Simulation summary

PtCoSe4 (space group P2/m) (+3% uniaxial strain along [010]) was studied in LDA, where its near-Fermi-level density of states (DOS, window half-width ≈ 0.2 eV) equals 0.355 states/eV per atom.

CaGeSe2 (space group R-3m) was studied in AFQMC, where its cohesive energy E_c equals 3.914 eV/atom.

Within HSEsol, Sr2ZnPAs (space group Cmc21) is found to have a calculated bandgap energy of 1.24 eV.

B2 MnRh was studied in HSE12s, where its calculated bandgap energy equals 0.00 eV.

Within SOGGA, ZnTi2N MAX phase is found to have a calculated bandgap energy of 0.00 eV.

Within HSE06, CdCaOS (space group P63mc) (on the lattice of CaCdOSe) is found to have a calculated bandgap energy of 2.63 eV.

Within PBEsol, GaAl3Sb4 (space group Cm) is found to have an incompressibility of 53 GPa.

Within LDA, AgPtTi (space group I4mm) is found to have a near-Fermi-level density of states (DOS, window half-width ≈ 0.2 eV) of 0.541 states/eV per atom and a Fermi velocity averaged over the Fermi surface of 3.349 10⁵ m/s.

PtSe2 (space group Fd-3m) was studied in PBEsol, where its ν_H equals 0.295, its polycrystalline longitudinal elastic wave velocity v_l equals 2.925 km/s, its polycrystalline transverse sound velocity equals 1.578 km/s and its Debye temperature from elastic constants equals 182.9 K.

B1 BeO was studied in AFQMC, where its incompressibility equals 263 GPa. Experiment gives BeO (P63mc) a bulk modulus of 228 GPa.

Within PET-OMat-S (machine-learned potential), CoRuAg (space group I4mm) is found to have an E_form of 0.36 eV/atom.

SnCrO4 (space group P213) (on the lattice of WSnO4) was studied in r2SCAN, where its average nearest-neighbor distance equals 1.729 angstrom and its average distance from the Cr site to its 4 nearest neighbors equals 1.647 angstrom.